compound  method  remark  result
hexagonal Zr(10-11) deposited on rhombohedral TlBiTe$_{2}$(01-12)  r2SCAN+rVV10  this method failed a lab check: work of separation  work of separation 2.19 J m-2
cubic CdS(110) deposited on tetragonal AlGaAs$_{2}$(112) [zincblende (110)], fit 2  r2SCAN+rVV10  -  work of separation 1.56 J m-2; shortest interatomic distance across the interface 2.29 angstrom; interface dipole energy -0.05 eV